First-principles data

With r2SCAN+rVV10//rev-vdW-DF2, we obtain for *SiH3Cl → *SiH3 + *Cl on C54-TiSi2(111) (Si-terminated) (remark: the same calculation in rev-vdW-DF2 missed its lab check) a transition-state energy referenced to the vapor-phase reactant of -0.06 eV.
With RPBE//rev-vdW-DF2, we obtain for the dissociation step H2(a) → 2 H(a) over Mo(321) with an adlayer of 5.4 SiCl per nm² (1.11 nm² of surface per periodic cell) (remark: the layer is metastable) a transition-state energy referenced to the vapor-phase reactant of 0.07 eV and a TS energy shift, covered minus clean surface, gas-referenced of 0.32 eV.
Calculations on the reaction Ru(EtCp)(dmpd)* → Ru(EtCp)* + dmpd* on Ru(0001) precovered with 10.1 H per nm² (1.59 nm² cell, dmpd: 2,4-dimethylpentadienyl) with optB88-vdW//rev-vdW-DF2 (remark: the same calculation in rev-vdW-DF2 missed its lab check on clean surfaces' barriers; the search may have missed a lower arrangement of the layer; any barrier to entering the layer is left out; only an estimate, as no saddle converged; further bonds break past the saddle) yield a transition-state energy referenced to the vapor-phase reactant of -0.63 eV.
Calculations on the reaction SiClF3* → SiF3* + Cl* on Ru/Si-terminated CsCl-type RuSi(110) with RPBE//rev-vdW-DF2 yield a transition-state energy referenced to the vapor-phase reactant of 1.18 eV.
Calculations on the reaction Ni(CH2CHCH2)(Cp)* → Ni(cyclo[CCHCHCHCH])(CH2CHCH2)* + H* on Al/Ni-terminated NiAl(110) precovered with 2.1 CH2CHCH2 per nm² (0.94 nm² of surface per periodic cell) with RPBE//rev-vdW-DF2 yield a transition-state energy referenced to the vapor-phase reactant of 1.86 eV and a TS energy shift, covered minus clean surface, gas-referenced of 0.36 eV.
With RPBE//rev-vdW-DF2, we obtain for SiHF3(ads) → SiF3(ads) + H(ads) on Ti5Si3(0001) with mixed Si/Ti termination (remark: its magnetic state may differ from rev-vdW-DF2's; the program warned about an electronic state; the barrier may be too low, as DFT didn't follow the whole path; it probably has a faster way to split) a transition-state energy referenced to the vapor-phase reactant of -0.75 eV.
With RPBE//rev-vdW-DF2, we obtain for the reaction RhCp(CO)2* → RhCp(CO)* + CO* on Rh(211) (remark: a lower path, on which other bonds change too, may exist; the barrier may be far too high, as the path may not begin at the reactant's lowest pose; it probably has a faster way to split) a transition-state energy referenced to the vapor-phase reactant of -1.69 eV.
Calculations on H abstraction from adsorbed SiH3OC(CH3)(CHC(CH3)(O)), giving SiH2OC(CH3)(CHC(CH3)(O))* + H*, on Cu(111) with r2SCAN+rVV10//rev-vdW-DF2 (remark: the same calculation in rev-vdW-DF2 missed its lab check; it probably has a faster way to split; the top lies below the separated reactants or products) yield a transition-state energy referenced to the vapor-phase reactant of -1.28 eV.
Calculations on cleavage of iodine from surface-bound SiCl3I, with SiCl3 and I both staying adsorbed, on TaSi2(10-12) terminated by silicon with RPBE//rev-vdW-DF2 yield a transition-state energy referenced to the vapor-phase reactant of 0.69 eV.
Calculations on the elementary step C2H6* → 2CH3* on CoSi2(110) (Co/Si-terminated) with RPBE//rev-vdW-DF2 yield a transition-state energy referenced to the vapor-phase reactant of 2.89 eV.
Calculations on the reaction Al(CH3CH(CH2)CH3)2(CH3)* → Al(CH3CH(CH2)CH3)(CH3)* + CH3CH(CH2)CH3* on Al-terminated γ-TiAl(110) with RPBE//rev-vdW-DF2 yield a transition-state energy referenced to the vapor-phase reactant of 0.29 eV.
With r2SCAN+rVV10//rev-vdW-DF2, we obtain for the reaction SiHI3* → SiI3* + H* on Si-terminated NbSi2(10-12) (remark: the same calculation in rev-vdW-DF2 missed its lab check; the path may rise further; only an estimate, as no saddle converged) a transition-state energy referenced to the vapor-phase reactant of -1.32 eV.
Calculations on N2H4* → NH2NH* + H* on Ir(111) precovered with 13.6 F/nm² (1.03 nm² of surface per periodic cell) with RPBE//rev-vdW-DF2 (remark: any barrier to entering the layer is left out) yield a transition-state energy referenced to the vapor-phase reactant of -0.72 eV.
Calculations on the reaction Al(acac)I2* → AlI2* + acac* on Al-terminated θ-CuAl2(001) (acac: acetylacetonate) with optB88-vdW//rev-vdW-DF2 (remark: the same calculation in rev-vdW-DF2 missed its lab check; DFT didn't follow the whole path) yield a transition-state energy referenced to the vapor-phase reactant of -1.44 eV.
With RPBE//rev-vdW-DF2, we obtain for the surface reaction SiH2I2* → SiH2I* + I* on the Ni-terminated δ-Ni2Si(100) surface (axes b < a < c) (remark: it probably has a faster way to split) a transition-state energy referenced to the vapor-phase reactant of -1.08 eV.
Calculations on the reaction SiH3N(CH3)2* → N(CH3)2* + SiH3* on Si-terminated IrSi(011) (axes b < a < c) precovered with 3.8 PF3 per nm² (1.57 nm² of surface per periodic cell) with RPBE//rev-vdW-DF2 (remark: only an estimate, as no saddle converged) yield a transition-state energy referenced to the vapor-phase reactant of 2.04 eV.